According to PBEsol on HSE06 geometries, a defect pair of an interstitial H atom and a Ca atom occupying a Ga lattice site (H(i)–Ca(Ga)) in wurtzite GaN [#186] (charge +1, spin 1/2, about C1 symmetry, nucleus: Ga with 4 N at 1.93 to 1.96 Å, 1.96 Å from the atom with the most spin) (remark: the isotropic part lacks core polarization) has an isotropic hf interaction constant a of ⁶⁹Ga of -52.5 MHz and an anisotropic part (A∥ − a_iso)/2 of the ⁶⁹Ga hyperfine interaction of 2.57 MHz.

At the HSE06 level, a defect pair of an interstitial Li atom and a Fe atom occupying a Ga lattice site (Li(i)–Fe(Ga)) in beta-Ga2O3 [#12] (charge +1, spin 5/2, on the Ga site with 6 O at a mean 2.00 Å, about C1 symmetry, nucleus: Ga with 4 O at 1.83 to 1.86 Å, 3.3 Å from the atom with the most spin) (remark: the isotropic part lacks core polarization) shows an isotropic hf interaction constant a of ⁶⁹Ga of 5.27 MHz and an anisotropic part (A∥ − a_iso)/2 of the ⁶⁹Ga hyperfine interaction of 0.80 MHz.

According to HSE06, a defect pair of an As vacancy and a Ga-on-As antisite (V(As)–Ga(As)) in ZB AsGa (charge +2, spin 1/2, about Cs symmetry, nucleus: Ga with 1 Ga at 2.35 Å and 2 As at 2.43 to 2.44 Å, 2.35 Å from the atom with the most spin) (remark: probably depends on the cell's size; the isotropic part lacks core polarization) has an isotropic hf interaction constant a of ⁶⁹Ga of -75.3 MHz and an anisotropic part (A∥ − a_iso)/2 of the ⁶⁹Ga hyperfine interaction of -1.32 MHz.

At the r2SCAN on HSE06 geometries level, a defect pair of a Ga vacancy and a S atom occupying a P lattice site (V(Ga)–S(P)) in zinc-blende GaP [#216] (charge 0, spin 1, about C3v symmetry, nucleus: Ga with 4 P at 2.36 to 2.38 Å, 2.36 Å from the atom with the most spin, mean of 6 alike) (remark: rough, as it's sensitive to the k-mesh; the isotropic part lacks core polarization; in a test radical the isotropic part was over 25% off the all-electron value) shows an isotropic hf interaction constant a of ⁶⁹Ga of -9.53 MHz and an anisotropic part (A∥ − a_iso)/2 of the ⁶⁹Ga hyperfine interaction of 2.91 MHz.